Calculated properties

[DFT (r2SCAN)] ordered PtGa₀.₂₅Al₀.₇₅ (R3): formation energy per atom = -1.00 eV per atom
[DFT (r2SCAN)] Cs₅Np₂F₁₂ (C2/m): formation energy per atom = -3.50 eV per atom
[r2SCAN+U] MgFeScO₄ (Imma): formation energy per atom = -2.85 eV per atom
[r2SCAN+rVV10] Yb(OH)2Cl (Pnma): formation energy per atom = -2.16 eV per atom
[DFT (r2SCAN)] ZrMoP (Pnma): formation energy per atom = -0.99 eV per atom
[r2SCAN+rVV10] Hf₄SnTe₅ (C2/m): formation energy per atom = -0.74 eV per atom
[DFT (r2SCAN)] YRh4Zn8 (I4/mmm): formation energy per atom = -0.46 eV per atom
[DFT (r2SCAN)] Sc3Ir4Ga (Pmmm): formation energy per atom = -0.97 eV per atom
[DFT (r2SCAN)] HgThV₂O₈ (I-4m2): formation energy per atom = -2.61 eV per atom
[r2SCAN+rVV10] Ba8Rh3Pd (R-3m): formation energy per atom = -0.23 eV per atom
[DFT (r2SCAN)] BaPt₂B (Ima2): formation energy per atom = -0.75 eV per atom
[DFT (r2SCAN)] BaPd₅Sb₂ (Immm): formation energy per atom = -0.58 eV per atom